amorphous InGaZnO4 of low density (4.75 g/cm³), O atom (bonded to 4 Zn; 3.63 Å from the defect) at an O vacancy holding one H (charge +1; as H on metal; the missing O was bonded to 1 In and 2 Ga; nearest metals In at 2.0 Å, Ga at 2.7 Å, Ga at 2.9 Å, Zn at 3.2 Å and Zn at 3.3 Å); r2SCAN meta-GGA (remark: such values missed their lab check; a learned potential made the glass; includes a lasting rearrangement of the glass); C_Q (e²qQ/h) of ¹⁷O 2.45 MHz; quadrupolar asymmetry 0.28